Calculated properties

Compound & System & Theory & Result \\
\hline
the transition state of the gas-phase protolysis MoO2I2 + (CH3)2NNH2 → MoO2(CH3N(CH3)NH)I + HI & singlet path & ωB97X-D3(BJ) & H-I distance (forming bond) 2.11 Å; H-I Mayer bond order (forming bond) 0.49 \\
initial complex formed between Ti(NH$_{2}$)$_{2}$I$_{2}$ and NH$_{3}$ in the gas phase before protolytic cleavage to Ti(NH$_{2}$)$_{3}$I and HI & singlet & ωB97X-D3(BJ) & H-I distance (bond that the reaction forms) 3.19 Å; H-I Mayer bond order (bond that the reaction forms) 0.00 \\